Computed values

perovskite SrTiO3 supercell of 4 formula units with 1 Sr replaced by La and another 1 by Na, lowest arrangement found, stress-free, space group Amm2, pseudocubic axes a ≤ b ≤ c / LDA (remark: not checked against measurements; functionals disagree on how polar it is; the soft mode is very sensitive to the pseudopotentials; the cell is polar, so this may be a frozen ferroelectric's response; omits the quantum motion that keeps real SrTiO3 non-polar; includes local shifts around the defects) / polarization estimated from nominal ionic charges: 1.4 μC cm⁻²